compound	space group	theory	result
tetragonal Sr3Ru2O7	-	r2SCAN meta-GGA	average Bader volume per Sr atom 16.2 Å^3; average Bader volume per Ru atom 10.1 Å^3; average Bader volume per O atom 12.7 Å^3
GdNHBr	P63mc	r²SCAN+rVV10 shifted to the HSE06 gap	optical absorption edge at 1 μm⁻¹ (direct transitions only) 5.27 eV; calculated absorption onset relative to the band gap 0.09 eV; optical absorption edge at 10 μm⁻¹ (direct transitions only) 5.40 eV; direct absorption coefficient at 589 nm 0.00 per μm; theoretical maximum power conversion efficiency of a 0.5 μm thick solar cell from direct absorption 0.0 %